Formula & Symmetry & Method & Remark & Result \\
\hline
IrF9 & P-3m1 & PBE & - & net magnetic moment 0.00 μB per atom \\
Hf3BN & P2_1/m & PBEsol & - & volume 14.2 Å³ per atom \\
Na2Ni3O6 & Cm & r²SCAN+U & - & formation energy -1.22 eV per atom \\
Rb2HgVCl6 & P-3m1 & r²SCAN+U & - & calculated least direct gap 1.37 eV \\
Ra2MgMoO6 & P-3m1 & r²SCAN+rVV10 & - & calculated band gap 2.55 eV \\
NaCuTe & Pnma & HSEsol & - & calculated band gap 1.60 eV \\
Ti2O3 & C2/m & r2SCAN & the magnetic order is undecided & largest atomic moment 0.33 μB; magnetisation 0.15 T; size of the spin polarisation at Fermi level 1 %; lead of parallel spins over the best other order 2 meV per magnetic atom \\
CaInAlP2 & P6_3mc & r2SCAN & - & density 3.52 g/cm³; energy above competing phases 51 meV/atom; cohesive energy 3.80 eV/atom \\